At the transition-state theory on r²SCAN+rVV10 level, (1-ethyl-1,4-cyclohexadiene)(ethylbenzene)ruthenium adsorbed on a full inhibitor layer of butanal (bound by butanal → C4H7O* + ½ H2; 3.8 per nm²), less one molecule per cell, on Ru(0001) (clean surface) (at a gas pressure of 10 Pa, in a 1.57 nm² simulation cell) (remark: not checked against measurements; with estimated vibrations) shows a log10 of the equilibrium fractional coverage of the molecular (non-dissociated) precursor state at 250 °C, ignoring its reactions of -6.7.
At the LAK on r²SCAN geometries level, an In atom (bonded to 6 O; 3.62 Å from the defect) at an O vacancy (charge 0; the missing O was bonded to 1 In and 2 Zn; nearest metals In at 1.2 Å, Zn at 2.3 Å, Zn at 2.4 Å, In at 3.0 Å and Zn at 3.1 Å) in amorphous phase of In-Ga-Zn-O with 2:1:3 cation stoichiometry (remark: such values missed their lab check, which had only other elements; a learned potential made the glass; includes a lasting rearrangement of the glass) shows a ¹¹⁵In NQCC (C_Q) of -232 MHz.
According to r²SCAN on r²SCAN+rVV10 geometries, a 180° domain wall of (010) orientation in Zr₀.₉₆₄Si₀.₀₃₆O₂ in its polar orthorhombic Pca2_1 structure (wall type with switched tetragonal distortion and zero relative shift of the polar layers, equivalent locally to Pbca, one random distribution of the cations, 168 sites in the model) (remark: not checked against measurements; a lower form on the path isn't counted) has a domain wall formation energy (DWE) of 24 mJ/m².
At the r²SCAN level, an additional lanthanum atom in the amorphous AlN matrix (charge state +1, averaged over cells) (remark: a learned potential made the glass) shows a Bader atomic charge of La at the TS of the hop of 1.81 e, a net spin moment at the transition state of migration of 0 μ_B, a closest-atom distance from La in the transition-state configuration for migration of 2.23 angstrom and a saddle-point strain energy of the amorphous network during migration of 9.85 eV.
According to r²SCAN+rVV10 with PBEsol's Born charges and ε∞, (Al + P)-doped rutile TiO₂ (8-f.u. cell, Ti sites substituted with 1 Al and 1 P) (energetically most favorable arrangement found, no external stress, P1 space group, axes of the rutile parent cell with a ≤ b, single-domain fixed-cell response at 0 K) (remark: this method missed its lab check; the cell is polar, so this may be a frozen ferroelectric's response; undoped rutile TiO2 comes out much too soft) has a minimum eigenvalue of the total (electronic + ionic) dielectric tensor of 26.6, a middle eigenvalue of the static dielectric tensor of 45.2 and a largest principal component of the total (electronic + ionic) static dielectric tensor of 49.3.
According to RPBE//rev-vdW-DF2, Al(C₂H₅)₃F* decomposition to Al(C₂H₅)₂F* + C₂H₅* on an Al-terminated γ-TiAl(110) slab has an activation barrier relative to the adsorbed reactant of 0.85 eV.
At the PBEsol (partly with r²SCAN force constants) + T-matrix and Boltzmann transport level, substitutional Li in diamond-cubic germanium (Fd3̄m) (q = -1, S = 2/2, without phonon–carrier scattering, n_def = 1×10²⁰ cm⁻³) (remark: the same calculation in r2SCAN missed its lab check on dopants that give free carriers; leaves out scattering by the defect's spin or reorientation; rough, as its electronic state depends on the k-points; the host's gap nearly or wholly closes in this functional; rough, as an atom is too loosely held to be harmonic) shows an average phonon-defect relaxation rate 1/τ at 0.5 THz, mass mismatch only of 0.011 ns⁻¹, an average phonon-defect relaxation rate 1/τ at 1 THz, mass mismatch only of 0.18 ns⁻¹, an average phonon-defect relaxation rate 1/τ at 1.5 THz, mass mismatch only of 1.2 ns⁻¹, an average phonon-defect relaxation rate 1/τ at 2 THz, mass mismatch only of 6.5 ns⁻¹, an average phonon-defect relaxation rate 1/τ at 3 THz, mass mismatch only of 34 ns⁻¹ and an average phonon-defect relaxation rate 1/τ at 4 THz, mass mismatch only of 9.8 ns⁻¹.
At the rev-vdW-DF2//r²SCAN+rVV10 level, the removal of one surface atom as NO(g) on initially bare TiN(100) after substitution of 11.2 N/nm² by O (0.71 nm² surface cell) (remark: not checked against measurements; an upper bound; the slab may be too thin) shows a removal energy at the easiest site found, with any ligands taken from the surface of 9.54 eV.
According to r²SCAN+rVV10, polar o-Hf₀.₅Zr₀.₅O₂ co-doped on the cation sublattice with Sc (3.12%) and Ta (3.12%) (σ = 0, single SQS configuration, Hf₁₅Zr₁₅ScTaO₆₄) has an average Bader charge of Sc of 2.14 e, an average Bader charge of Hf of 2.73 e, an average Bader charge of Zr of 2.69 e, an average Bader charge of Ta of 3.04 e and an average Bader charge of O of -1.35 e.
According to B2GP-PLYP-D3(BJ)//ωB97X-D3(BJ), dissociative ionization of gaseous Sn(SH) by electron impact yielding Sn⁺ + SH + 2 e⁻ (remark: not checked against measurements) has a 0 K thermochemical threshold energy of 10.05 eV.
According to scalar-relativistic PBE0, an isolated neutral Ca–Fe atom pair (lowest state found, impact parameter b = 0, vs. E_cm) (remark: not checked against measurements) has a classical turning point at 1000 eV of 0.4984 angstrom and a classical turning point at 3000 eV of 0.3329 angstrom.
According to LDA on r²SCAN+rVV10 geometries, the Mg-for-Al and O-for-N co-substitution pair at the (112̄0) 180° domain wall of wurtzite-structure AlN (migration of an armchair inversion boundary held planar, one defect pair per 107 Å² of wall, overall charge 0, nonpolar parent-cell positions (0.333, 0.667, 0) and (-0.333, 0.333, 0)) (remark: not checked against measurements) has an overall activation energy for the domain wall to cross the defect, easier direction of 2.059 eV, an overall energy barrier for the domain wall to pass the defect, harder direction of 2.062 eV and a DW migration barrier, defect-free, same wall area of 1.946 eV.
At the BEEF-vdW on rescaled rev-vdW-DF2 geometries level, arsenic substituting for a single rhodium atom 0.5 Å beneath the silicon-terminated (011) surface of RhSi in the MnP structure (c > a > b cell setting, As does not stay on the site when relaxed) (remark: the same calculation in rev-vdW-DF2 missed its lab check on pure metals; metastable, as the impurity lies lower away from the site) shows a ΔE_sub (As from AsH₃(g) − 3/2 H₂(g), Rh to Rh(s)) of 1.00 eV.
At the r²SCAN level, vacancy-assisted Ni migration in tetragonal molybdenum disilicide (I4/mmm) (on the Si sublattice, in a pair with one Si vacancy) shows a Bader charge on Ni in the most stable configuration of -0.14 e, a local magnetic moment on Ni in the most stable configuration of 0.68 μ_B, a relaxation volume in the lowest-energy state of -1.9 Å³, a shortest Ni–Si interatomic distance in the most stable configuration of 2.42 angstrom and a shortest Ni–Mo interatomic distance in the most stable configuration of 2.60 angstrom.
According to PBE0-D3(BJ)//ωB97X-D3(BJ), the gas-phase dissociative electron attachment e⁻ + AlCl2(SMe) → AlCl2⁻ + SMe (remark: not checked against measurements) has a 0 K thermochemical threshold energy of 1.42 eV.
According to optB88-vdW//r²SCAN+rVV10, the reaction C4H10O3P* + H* → C4H10 + HO3P* at a full inhibitor layer of butylphosphonic acid (bound by BuPO3H2 + OH* → PC4H10O3* + H2O; 5.4 per nm²) on amorphous Al₂O₃ surface with an OH density of 7.2 nm⁻² (1.11 nm² supercell) (remark: r2SCAN+rVV10 missed its lab check on layers' densities and losses; a higher saddle may lie on the way; one patch of a glass that a learned potential made; other bonds change too; the slab has a lower form) has an activation barrier of 3.28 eV.
According to r²SCAN+rVV10, the etch step *AlF + *NH + HF(g) + H2O(g) → *AlF-F + *NH-H + H2O(g) (HF splitting its H-F bond over AlF and NH, with H2O as the proton's relay) on AlN(101̄0) with each surface Al terminated by one F and each surface N by one H (0.93 nm² surface cell) (remark: not checked against measurements) has a ΔE_ads of the co-adsorbed reactant pair (negative if favorable) of -1.27 eV, an E_rxn (non-interacting products minus non-interacting reactants) of 0.85 eV, an adsorbed product complex energy with respect to the isolated reactants of 0.16 eV and an E_des of the gaseous product of 0.69 eV.
According to r²SCAN+rVV10, the etch step (*Si)2(*SiF)SiF + HF(g) → (*Si)2SiF2 + *SiHF (HF breaking the Si-Si dimer bond; biaxially strained by -2%) on dimerized Si(100)-(2×1) with one terminal Si-F bond per dimer atom (1.14 nm² surface cell) has a Si-F distance at the transition state (a bond that the reaction forms) of 1.95 Å, a Si-H distance at the transition state (a bond that the reaction forms) of 2.09 Å, a fluorine–hydrogen separation in the transition state for the bond that breaks of 1.01 angstrom, a TS bond distance of the Si–Si bond cleaved in the reaction of 2.94 angstrom and a lower-bound value of the transition structure's imaginary frequency of 399 cm^-1.
At the rev-vdW-DF2 level, the reaction Ir(cod)* + O* → Ir* + cyclo[CH(O)CH2CH2CHCHCH2CH2CH]* on Ir(111) (cod: 1,5-cyclooctadiene) (remark: this method missed its lab check; only an estimate, as no saddle converged) shows an E_a relative to separately adsorbed reactants of 3.08 eV.
At the ωB97M-V/SMD//B3LYP-D4 level, the first intermediate in the aqueous cleavage of the Si-Si bond of Si(OH)-Si under the dimer of a nine-atom cage cut from Si(100) and capped with H (a cluster model of silicon) by F⁻ (3 further explicit waters, etchant at 1 mol/L, associative path; at this point: adduct) shows a Si(central)–Si(leaving) Wiberg index of 0.78, an IAO net charge q(Si) of the central atom of 0.81 e, a net atomic charge of the leaving Si from IAO population analysis of 0.05 e and a Wiberg bond index of the newly formed Si–F bond of 0.34.
According to r²SCAN, an In atom (bonded to 5 O; 3.38 Å from the defect) at an O vacancy (charge +2; the missing O was bonded to 1 Ga and 2 Zn; nearest metals Zn at 1.9 Å, Ga at 2.1 Å, Zn at 2.6 Å, Zn at 2.8 Å and Zn at 3.3 Å) in InGaZnO₄ in the amorphous state (remark: not checked against measurements; a learned potential made the glass; without the cell's charged background, about 0.2 eV higher per unit of positive charge; with the core hole its sign may differ) has an initial-state indium 1s core-electron binding energy minus its mean value in the film without defects of -0.10 eV and an In 1s binding energy shift without final-state effects, relative to the same atom in the absence of the defect of -0.02 eV.
At the r²SCAN level, amorphous indium gallium zinc oxide (In:Ga:Zn = 3:2:1 in atomic ratio) with interstitial oxygen (at a site where it rests at charge 0 as a peroxide ion, with O bonded to In at 2.13 Å, and O bonded to In at 2.26 Å, In at 2.36 Å, In at 2.37 Å) (remark: a learned potential made the glass; not checked against measurements, and a related check on crystals missed; a single hole may be bound too weakly; one site in one model) shows a defect correlation energy U_eff of -0.97 eV.
According to BEEF-vdW on rescaled rev-vdW-DF2 geometries, the surface-bound N atom on the Si-terminated IrSi(011) slab (axes b < a < c, 1.3 N atoms/nm², most stable site) (remark: the same calculation in rev-vdW-DF2 missed its lab check on pure metals) has a nitrogen adsorption energy ΔE_ads referenced to NH₃(g) − 3/2 H₂(g) (negative values are exothermic) of 1.64 eV.
According to r²SCAN+rVV10, vacancy-compensated Y-doped Pca2₁ Hf₀.₅Zr₀.₅O₂, Y on 6.25% of cation sites and vacancies on 1.56% of O sites (in-plane lattice fixed to the polar phase's (111) plane at +2% biaxial strain, most stable orientation of this phase, one Hf₁₅Zr₁₅Y₂O₆₃ special quasirandom structure) has a crystal volume per cation-sublattice site of 34.61 Å³ and a σ_in-plane, mean (+ tensile, − compressive) of 6.3 GPa.